formula, space group, method, remark, formation energy [eV per atom]
Sc3In2YN6, Amm2, HSE06, -, -1.21
ordered Cs0.5Rb0.5Br, #123, r²SCAN+D4, doubtful: it includes the strain energy of another functional's geometry, -2.13
Sr6GeO8, #225, AM05, doubtful: it includes the strain energy of another functional's geometry, -2.49
Cd2SrS3, #71, SOGGA11, -, -0.96
Mg3CdZn2S6, #156, LDA, doubtful: it includes the strain energy of another functional's geometry, -1.14
CaAgAl4Ge2, #166, r²SCAN+rVV10+SOC, -, -0.30
V6N2O, #162, BLYP, doubtful: it includes the strain energy of another functional's geometry, -1.03
MgAgAl, #63, optB88-vdW, doubtful: it includes the strain energy of another functional's geometry, -0.10
BaCaLaNbO6, #82, WC, doubtful: it includes the strain energy of another functional's geometry, -3.03
BaSr2CaPd, P4/mmm, MS-PBEl, -, -0.25
Sr2PdPtAs2, Pc, rev-vdW-DF2, doubtful: it includes the strain energy of another functional's geometry, -0.96
CuGa2S4, #82, r2SCAN, -, -0.65
VTaRh6, #123, LDA, -, -0.51
ScNi4Ag, #216, r2SCAN, -, -0.28
Lu6TeS12, #148, PBEsol, -, -1.56
Ti4V2C3, #157, PBEsol, -, -0.59